First-principles data

| formula | symmetry | system | method | energy in RPBE above the lower structure in its try's report [meV per atom] |
|---|---|---|---|---|
| BaRh2Zn | R-3m | compare: structure | RPBE against the same structure | 57 |
| PdBi2 | I4/mmm | compare: structure | RPBE against the same structure | 52 |